We ran r²SCAN+rVV10 on the fcc copper(111)/cubic scandium dodecaboride (111) interface and found that its work of separation is 4.08 J/m2, its shortest interatomic distance across the interface is 2.09 Å and its work function difference (Cu minus ScB12) is -1.11 eV.
When Pm-3m PbTiO3(100) on F-43m GaAs(100), fit 2 is calculated with r²SCAN+rVV10, the work of separation is 1.25 J/m2, the shortest interatomic distance across the interface is 1.88 Å and the interfacial dipole energy is -0.448 eV.